| Compound | Symmetry | Case | Theory | Remark | Result |
|---|---|---|---|---|---|
| RuNi2Cu | R3m | (11-20) surface, 3.8 Å film | BLYP | - | work function 3.88 eV |
| AgInBaSSe2 | Cmcm | - | MS0 | - | hole mass (harmonic mean over directions) 0.911 m_e |
| hexagonal TiBaO3 | - | Ag at the Ti position (site 1 of 2), 1/6 substitution | HSE06 | - | net spin moment of the cell 1 μB; largest spin moment on one atom 0.336 μB |
| Sn2Ag2Au3 (110) surface | C2/m | slab thickness = 7.6 Å | PBEsol | doubtful: the cells may differ in a second way, such as a distortion that only some of them made, so their differences needn't come from the stated change | work function 4.43 eV |
| CaRbCO3F | P-6m2 | - | r²SCAN | - | mean electron effective mass 0.57 electron masses |
| MnSrBaO4 | I4mm | In at the Mn position, 1/4 substitution | r²SCAN | - | calculated widest gap near the Fermi level 1.251 eV; calculated gap between filled and empty levels 0.000 eV |
| Ga4Zn3Ba | P4/mmm | - | HSE12s | doubtful | density of states within about 0.4 eV of the Fermi level 0.322 states/eV per atom |
| BiBa4I5 (100) surface | Immm | slab thickness = 5.2 Å | PBEsol | - | surface energy 0.29 J/m² |
| Bi2SSe2 | R3m | sheet, 3 ML | LDA | doubtful | ionization potential 6.42 eV |
| 1T-SiTe2 | P-3m1 | Mn at the Si position, 1/9 substitution | r2SCAN+rVV10 | - | substitution energy -1.41 eV |
| ZrHf2S3Se3 | Cm | - | MACE-MPA-0 (machine-learned potential) | doubtful: it includes the strain energy of another functional's geometry | formation energy -1.45 eV per atom |
| Bi2CaO4 | Fdd2 | - | BEEF-vdW | - | mean electron effective mass 0.49 electron masses |